Re5/Cu(100), lowest heaped or upright form
functional: r2SCAN+rVV10
shortest Re-Re bond length in the cluster: 2.43 Å
shortest distance to a surface Cu atom: 2.56 Å
Σq_Bader over the cluster atoms: 0.40 e
net spin magnetization of the cluster by Hirshfeld partitioning: 0.0 Bohr magnetons
adhesion energy from a single-point free-cluster reference at the supported geometry (positive if bound): 12.35 eV

Re_6 cluster on the bare TiSi2(001) surface of the C54 phase, lowest heaped or upright form
functional: r2SCAN+rVV10
remark: the thin slab distorts; the surface is metastable, as it has a lower form
shortest Re-Re bond length in the cluster: 2.35 Å
shortest distance to a surface Si atom: 2.41 Å
Σq_Bader over the cluster atoms: -1.84 e
net spin magnetization of the cluster by Hirshfeld partitioning: 0.0 Bohr magnetons
adhesion energy from a single-point free-cluster reference at the supported geometry (positive if bound): 17.51 eV